Within HSE06 ΔSCF on r2SCAN+rVV10 geometries, a surface Zn atom (bonded to 3 O, and to F of the adsorbate; 1.0 Å below the adsorbate-free surface's top heavy atom; Zn-O 1.92 to 1.97 Å, Zn-adsorbate F 1.97 Å) beside the adsorbed product of the step WF5* → WF4* + F* (earlier: WF6 dissociates at its bond to F) on bare wurtzite ZnO(10-10) surface (0.75 nm⁻² coverage) (remark: its lab check passed, but had no case like this; the product may have lower forms) is found to have a Zn 2p3/2 chemical shift referenced to the substrate's own Zn 2p3/2 line of 0.90 eV. Within HSE06 ΔSCF on r2SCAN+rVV10 geometries, a Zn atom (bonded to 2 Ge of the surface) of the adsorbed product of the step ZnEt* → Zn* + Et* (earlier: ZnEt2 dissociates at its bond to Et) on bare Ge(100) p(2×2) surface with tilted dimers (0.78 nm⁻² coverage) (remark: not checked against measurements; the product may have lower forms) is found to have a ΔBE of Zn 2p3/2 vs. 2-fold C-coordinated Zn in gas-phase Zn(C2H5)2 of -1.32 eV.